First-principles data

V_O–2H complex near the o-Hf₀.₅Zr₀.₅O₂(100)/a-SiO₂ interface, a-SiO₂ side of interface 1, d = 0.6 Å by r2SCAN meta-GGA (remark: one site in one model; not checked against measurements) -> binding energy (positive if bound) relative to 2 separate atoms of interstitial H 2.8 Å into the amorphous SiO2 (Fermi level at the CBM of orthorhombic Hf0.5Zr0.5O2) -0.56 eV